[PET-OMat-S (machine-learned potential)] Mg3Cd2Zn3Se8 (Pm), Al substituting for Zn (Al(Zn)) (site 2 of 3), 1 out of 6: substitution energy = 0.33 eV
[PET-OMAD-S (machine-learned potential)] ZrCu4Al8 (C2/m), Ga substituting for Al (Ga(Al)) (12-fold site), 1 out of 16: substitution energy = 0.14 eV
[r²SCAN] Cs3MnO3 (P1), Rb substituting for Cs (Rb(Cs)) (5-fold site), 1 out of 12: substitution energy = 0.03 eV
[GGA-PBEsol] Sb3AsS6, I substituting for S (I(S)) (site 4 of 6) in a sheet, 1 out of 18 (remark: doubtful): substitution energy = 0.54 eV
[LDA] monocalcium silicate-walstromite, Sr substituting for Ca (Sr(Ca)) (site 1 of 3), 1 out of 6 (remark: doubtful: it includes the strain energy of another functional's geometry): substitution energy = 0.34 eV
[r²SCAN] K3NaAu2Sb2 (Pm), Pb substituting for Au (Pb(Au)), 1 out of 8 (remark: doubtful): substitution energy = 1.13 eV
[r2SCAN+SOC] Ba2Au3Ga4Ge (C222), Si substituting for Ga (Si(Ga)) (site 2 of 3), 1 out of 12 (remark: doubtful: it includes the strain energy of another functional's geometry): substitution energy = 0.30 eV
[HSE] RbZnP (P-6m2), Te substituting for P (Te(P)), 1 out of 12 (remark: doubtful: it includes the strain energy of another functional's geometry): substitution energy = 0.34 eV